First-principles data

According to PBEsol, tetragonal Ga2AlPAs2 (I-4m2, #119) has a mean electron effective mass of 0.08 m_e. At the r²SCAN level, PbZnS2 (P-4m2) (on the lattice of CdZnS2) shows a mean electron effective mass of 0.43 m_e. At the LDA level, tetragonal TiSi3C4 (P-4m2, #115) (biaxial ε∥ = +2%, (001) plane) shows a mean electron effective mass of 0.39 m_e. In experiments on unstrained SiC (zincblende, F-43m), the electron mass is 0.31 m_e. At the PBE level, 3C-carborundum (F-43m, #216) (+2% uniaxial deformation along [110], cell otherwise fixed) shows a mean electron effective mass of 0.30 m_e. At the PBEsol level, trigonal ZrSiC2 (P3m1, #156) (remark: doubtful) shows a mean electron effective mass of 0.23 m_e. At the PW91 level, rock-salt BaS (Fm-3m) shows a mean electron effective mass of 0.45 m_e. In the lab, unstrained AlAs (F-43m) shows an electron mass of 0.71 m_e (low temperature). At the LDA level, zinc-blende AlAs (F-43m) (+1% uniaxial strain along [001]) shows a mean electron effective mass of 0.32 m_e. According to PW91, rhombohedral InAlO3 (R3m, #160) (under biaxial strain of +2.4% in the (0001) plane, other dimensions fixed) has a mean electron effective mass of 0.22 m_e.